{"formula": "Lu in place of Al at the 180° domain wall on (11-20) in wurtzite AlN", "case": "the armchair inversion boundary, charge 0, one defect per 107 Å² of wall", "xc": "r2SCAN+rVV10", "shortest bond of Lu (at its best place at the wall) [Å]": 2.11, "Bader charge of Lu (at its best place at the wall) [e]": 1.93, "shortest bond of Lu (in its preferred domain) [Å]": 2.11, "Bader charge of Lu (in its preferred domain) [e]": 1.93}